Computed values

Formula	Symmetry	System	Functional	Remark	Result
GaAs	-	complex formed by an As vacancy defect and a Zn dopant on a Ga site, net charge 0 e	DFT-r2SCAN	the vacancy's electrons may be shared out unevenly	Ga Bader charge averaged over 2 atoms located 2.9 Å from the center of the defect 0.44 e; As Bader charge averaged over 3 atoms located 3.0 Å from the center of the defect -0.69 e; Bader atomic charge at a single Ga site (distance to defect centre: 3.6 Å) 0.59 e; As Bader charge averaged over 2 atoms located 4.0 Å from the center of the defect -0.64 e; As Bader charge averaged over 2 atoms located 4.2 Å from the center of the defect -0.66 e; As Bader charge averaged over 2 atoms located 4.3 Å from the center of the defect -0.66 e
wurtzite GaN	P63mc	interstitial Ni, charge 0	DFT-r2SCAN	-	Bader atomic charge at a single Ga site (distance to defect centre: 3.8 Å) 1.62 e